At the r²SCAN level, Fe on Nb's site at the top of the slip by 1/2[1-11] on (110) in Nb (Im-3m) shows a Bader charge of Fe (on the site nearest the fault plane) of -0.75 e, a distance from Fe to its nearest atom (on the site nearest the fault plane) of 2.663 Å, a Bader charge of Fe (far from the fault) of -0.74 e, a distance from Fe to its nearest atom (far from the fault) of 2.792 Å and a relaxation volume (far from the fault) of -6.7 Å³.

At the r²SCAN level, the Fe$_{N}$ defect in vanadium mononitride (P$\bar{6}$m2, #187) shows a Bader charge of Fe of -0.44 e, a magnetic moment of Fe of 0 μB, a relaxation volume of 9.6 Å³, a shortest Fe-V distance of 2.04 Å and a shortest Fe-N distance of 2.14 Å.

According to r²SCAN on r²SCAN+rVV10 geometries, a Fe atom (in C5H5FeO3; bonded to 3 C, and to 2 O of the surface) of the adsorbed product of the step O-Fe(C5H5)* + O3 → O-Fe(C5H5O3)* (earlier: FeCp2 binds at O-H and loses Cp as CpH) on α-cristobalite SiO$_{2}$ (101) with silanol number α$_{OH}$ = 4.9 nm⁻² (single silanols) (θ = 0.61 nm⁻²) (remark: the product may have lower forms) has a Bader charge of Fe (ground state) of 1.06 e and a local spin moment of Fe (ground state) of 2.11 μB.

According to r²SCAN, iron diffusion by exchange with a vacancy in hafnium monocarbide (Fm$\bar{3}$m, #225) (on the Hf sublattice, in a pair with one Hf vacancy) has a Bader charge of Fe (at the transition state) of 0.75 e, a magnetic moment of Fe (at the transition state) of 2.34 μB, a relaxation volume (at the transition state) of 1.8 Å³ and a shortest Fe-C distance (at the transition state) of 1.87 Å.

At the r²SCAN level, an extra Fe atom in organosilicate glass (SiCOH) with one methyl group to each Si (charge +1, mean over cells) (remark: the glass is a bond-switching model) shows a Bader charge of Fe (at the start of migration) of 0.86 e, a net spin moment (at the start of migration) of 3 μB, a distance from Fe to its nearest atom (at the start of migration) of 1.99 Å and a strain energy of the glass (at the start of migration) of 0.64 eV.

At the r²SCAN level, iron diffusion by exchange with a vacancy in purple gold (Fm$\bar{3}$m, #225) (on the Al sublattice, in a pair with one Al vacancy) shows a Bader charge of Fe (at the transition state) of 0.56 e, a magnetic moment of Fe (at the transition state) of 3.18 μB, a relaxation volume (at the transition state) of -0.1 Å³, a shortest Fe-Au distance (at the transition state) of 2.61 Å and a shortest Fe-Al distance (at the transition state) of 2.83 Å.

According to r²SCAN, the Fe$_{Si}$ defect in zirconium disilicide (Cmcm, #63) (lowest-energy inequivalent site) has a Bader charge of Fe of -0.13 e, a magnetic moment of Fe of 2.76 μB, a relaxation volume of 0.6 Å³, a shortest Fe-Si distance of 2.51 Å and a shortest Fe-Zr distance of 2.71 Å.